* rhombohedral AlBiO3 (#161): r2SCAN valence band edge slope dE_v/dT at 300 K with fixed lattice parameters 0.50 meV/K, ZPR_v at fixed lattice constants 245 meV, valence band edge shift at 300 K (fixed lattice) 340 meV
* mercury zinc selenide (HgZn3Se4) (#31): r2SCAN temperature coefficient of the conduction band edge at 300 K (fixed lattice) -0.08 meV/K, conduction band edge shift due to zero-point motion in a fixed cell -20 meV, conduction band edge shift at 300 K (fixed lattice) -37 meV
* chalcopyrite copper aluminum diselenide: r2SCAN temperature coefficient of the conduction band edge at 300 K (fixed lattice) -0.18 meV/K, conduction band edge shift due to zero-point motion in a fixed cell -31 meV, conduction band edge shift at 300 K (fixed lattice) -69 meV
* magnesium cadmium telluride (MgCdTe2) (#160): r2SCAN temperature coefficient of the conduction band edge at 300 K (fixed lattice) -0.24 meV/K, conduction band edge shift due to zero-point motion in a fixed cell -23 meV, conduction band edge shift at 300 K (fixed lattice) -84 meV
* B-type yttrium oxide: r2SCAN temperature coefficient of the conduction band edge at 300 K (fixed lattice) -0.33 meV/K, conduction band edge shift due to zero-point motion in a fixed cell -248 meV, conduction band edge shift at 300 K (fixed lattice) -295 meV
* TaSrSbO6 (#163): r2SCAN temperature coefficient of the conduction band edge at 300 K (fixed lattice) -0.26 meV/K, conduction band edge shift due to zero-point motion in a fixed cell -228 meV, conduction band edge shift at 300 K (fixed lattice) -269 meV
* NaSmTe2 (R-3m): r2SCAN valence band edge slope dE_v/dT at 300 K with fixed lattice parameters 0.17 meV/K, ZPR_v at fixed lattice constants 36 meV, valence band edge shift at 300 K (fixed lattice) 73 meV
* InSe3 (P1): r2SCAN temperature coefficient of the conduction band edge at 300 K (fixed lattice) -0.36 meV/K, conduction band edge shift due to zero-point motion in a fixed cell -38 meV, conduction band edge shift at 300 K (fixed lattice) -124 meV
* GaNbO4 (P2/c): r2SCAN valence band edge slope dE_v/dT at 300 K with fixed lattice parameters 0.45 meV/K, ZPR_v at fixed lattice constants 308 meV, valence band edge shift at 300 K (fixed lattice) 377 meV
* tarbuttite (zinc hydroxyphosphate): r2SCAN temperature coefficient of the conduction band edge at 300 K (fixed lattice) -0.39 meV/K, conduction band edge shift due to zero-point motion in a fixed cell -208 meV, conduction band edge shift at 300 K (fixed lattice) -277 meV
* Ga2TeS2 (#109): r2SCAN valence band edge slope dE_v/dT at 300 K with fixed lattice parameters 0.43 meV/K, ZPR_v at fixed lattice constants 69 meV, valence band edge shift at 300 K (fixed lattice) 168 meV
* trigonal tellurium: r2SCAN temperature coefficient of the conduction band edge at 300 K (fixed lattice) -0.21 meV/K, conduction band edge shift due to zero-point motion in a fixed cell -14 meV, conduction band edge shift at 300 K (fixed lattice) -65 meV
* yttrium tungsten oxide (Y6WO12) (#148): r2SCAN temperature coefficient of the conduction band edge at 300 K (fixed lattice) -0.40 meV/K, conduction band edge shift due to zero-point motion in a fixed cell -579 meV, conduction band edge shift at 300 K (fixed lattice) -656 meV
* chalcopyrite zinc germanium arsenide: r2SCAN valence band edge slope dE_v/dT at 300 K with fixed lattice parameters 0.08 meV/K, ZPR_v at fixed lattice constants 12 meV, valence band edge shift at 300 K (fixed lattice) 30 meV
* CdCuAgSiTe4 (#82): r2SCAN valence band edge slope dE_v/dT at 300 K with fixed lattice parameters -0.01 meV/K, ZPR_v at fixed lattice constants 8 meV, valence band edge shift at 300 K (fixed lattice) 3 meV
* α-silver aluminate: r2SCAN valence band edge slope dE_v/dT at 300 K with fixed lattice parameters 0.05 meV/K, ZPR_v at fixed lattice constants 126 meV, valence band edge shift at 300 K (fixed lattice) 128 meV